First-principles data

When HfTi3O8 (P2/c) (P2/c order with 25% unlike pairs) is calculated with r2SCAN meta-GGA (remark: doubtful: it includes the strain energy of another functional's geometry), the energy relative to the C222 order is -0.843 meV/atom.